- bare Cu(111), reaction Ta(NMe2)5 → Ta(NMe2)4* + NMe2* (Ta(NMe2)5 = pentakis(dimethylamido)tantalum) at a full inhibitor layer of aniline (bound by aniline → C6H6N* + ½ H2; 5.4 per nm²), 1.48 nm² cell: r²SCAN+rVV10 (remark: a surface atom is drawn up, over an unknown barrier; an unconfirmed saddle) reacting Ta···N separation at the transition state 4.61 Å, reacting Ta···Cu separation at the transition state 3.71 Å, reacting N···Cu separation at the transition state 1.83 Å
- W (110), bare, reaction Ta(NtBu)(NMe2)3 → Ta(NtBu)(NMe2)2* + NMe2* (Ta(NtBu)(NMe2)3 = (tert-butylimido)tris(dimethylamido)tantalum) at a full inhibitor layer of aniline (bound by aniline → C6H6N* + ½ H2; 2.7 per nm²), less one molecule per cell,, in-plane cell area 1.48 nm²: r²SCAN+rVV10 reacting Ta···N separation at the transition state 2.89 Å, reacting N···W separation at the transition state 2.12 Å